Formula	Symmetry	System	Method	Remark	Surface energy [J/m^2]
V$_{2}$Se$_{3}$	#11	(010) surface plane, 9.8-Å-thick slab	PET-OMat-S (machine-learned potential)	-	0.5
Rh$_{2}$FeGe	#139	(100) surface plane, 4.0-Å-thick slab	PBEsol	-	2.1
AlCuSeTe	#9	(010) surface plane, 4.1-Å-thick slab	PBEsol	-	0.4
HgTl$_{2}$Br$_{4}$	#12	(001) surface plane, 14.8-Å-thick slab	r²SCAN	-	0.1
Cd2SeTe	I-42d	(110) surface, 4.4 Å film	BLYP	-	0.1
Ru$_{3}$Nb$_{5}$	#123	(110) surface plane, 11.2-Å-thick slab	r²SCAN	-	2.3
Al$_{4}$Cu$_{2}$Co	#8	(010) surface plane, 4.1-Å-thick slab	PBEsol	-	1.7
Pt2Ni	I41/amd	(001) surface, 17.1 Å film	r²SCAN	-	2.4
Ni$_{2}$CoVSi$_{5}$	#44	(010) surface plane, 5.7-Å-thick slab	TM	doubtful: it includes the strain energy of another functional's geometry	2.2
Ti2NbRu6Al3	P-3m1	(10-10) surface, 11.1 Å film	HSE06	doubtful: it includes the strain energy of another functional's geometry	2.9
Sn$_{3}$Pd$_{2}$Sr$_{3}$	#12	(010) surface plane, 11.7-Å-thick slab	HSE12s	doubtful: it includes the strain energy of another functional's geometry	1.0
Sc$_{3}$GeN	#127	(100) surface plane, 12.2-Å-thick slab	optB88-vdW	doubtful: it includes the strain energy of another functional's geometry	1.5
Nb2Pd	I4/mcm	(101) surface, 6.0 Å film	BEEF-vdW	doubtful: it includes the strain energy of another functional's geometry	2.0
LaRbSe$_{2}$	#166	(11-20) surface plane, 13.2-Å-thick slab	PBEsol	-	0.6
Ti3CoPd2	P4/mmm	(110) surface, 7.9 Å film	r²SCAN	doubtful	1.8
alpha-V$_{2}$O$_{5}$	-	(100) surface plane, 8.8-Å-thick slab	HISS	doubtful: it includes the strain energy of another functional's geometry	0.8
Ni$_{2}$Hf$_{2}$Mg	#127	(100) surface plane, 10.8-Å-thick slab	MACE-MPA-0 (machine-learned potential)	-	1.6
ZnBeSe$_{2}$	#31	(100) surface plane, 9.5-Å-thick slab	PBEsol	-	0.5
CoFe$_{3}$	#129	(100) surface plane, 7.0-Å-thick slab	r²SCAN	-	2.8
TiTaFeCo	F-43m	(110) surface, 4.2 Å film	vdW-DF2	doubtful: it includes the strain energy of another functional's geometry	1.9
Pd3Au2Al	Cmmm	(010) surface, 18.6 Å film	HSE06	doubtful: it includes the strain energy of another functional's geometry	1.4
CdHg3ZnTe5	R3m	(11-20) surface, 4.5 Å film	LDA	doubtful: it includes the strain energy of another functional's geometry	0.2
AlFe	#74	(110) surface plane, 9.6-Å-thick slab	PBEsol	-	2.4
ZrHf$_{2}$SiC$_{4}$	#156	(11-20) surface plane, 7.0-Å-thick slab	PBEsol	-	1.8
Ag$_{5}$Pd$_{2}$La$_{4}$	#10	(100) surface plane, 14.8-Å-thick slab	HISS	doubtful: it includes the strain energy of another functional's geometry	0.8
VNbLi$_{2}$Se$_{4}$	#187	(11-20) surface plane, 6.8-Å-thick slab	vdW-DF3-opt1	doubtful: it includes the strain energy of another functional's geometry	1.2
PbLi$_{2}$F$_{6}$	#162	(11-20) surface plane, 5.0-Å-thick slab	LDA	doubtful: it includes the strain energy of another functional's geometry	0.6
LaYCo2	Amm2	(010) surface, 8.0 Å film	PET-OMat-S (machine-learned potential)	-	0.9
AuLiS$_{2}$	#12	(100) surface plane, 6.7-Å-thick slab	BLYP	doubtful: it includes the strain energy of another functional's geometry	0.0
AlTa$_{3}$	#63	(001) surface plane, 7.0-Å-thick slab	SevenNet-l3i5 (machine-learned potential)	-	1.7
Ga$_{2}$Mg$_{2}$Ca$_{2}$Sr	#166	(11-20) surface plane, 12.1-Å-thick slab	PET-OMat-S (machine-learned potential)	-	0.6
AgRhMg$_{6}$	#139	(100) surface plane, 4.6-Å-thick slab	PBEsol	-	1.0